Calculated properties

- CsZn4SbAs2 (R-3m, #166): r2SCAN magnetization M 0.0 μB per atom
- (As4S4)(SBr2) (P1, #1): r2SCAN+D4 average volume per atom 29 Å³ per atom
- Ra3CeNiO6 (R-3c, #167): r2SCAN average volume per atom 17 Å³ per atom
- FeIr3 (Pm-3m, #221): PBE density 18.93 g/cc, formation energy with respect to competing phases 11 meV atom⁻¹, energy of cohesion 6.79 eV/atom, DOS at the Fermi level 1.09 per eV per atom; vs measured: density 19.3 g/cm³ (chengdeite, X-ray density)